Calculated properties

formula, case, theory, length of the breaking Ru-C bond in the transition state [Å], magnitude of the TS imaginary frequency with the slab atoms held fixed [cm-1], net Bader charge of the adsorbate at the transition state [e], change in forward activation energy on including zero-point energy [eV]
reaction Ru(CO)4* → Ru(CO)3* + CO* on Al-terminated RuAl(100) precovered with 1.9 CH3CH(CH2)CH3 per nm², periodic surface cell of 1.07 square nanometres, rev-vdW-DF2, 2.64, 37, -2.53, -0.02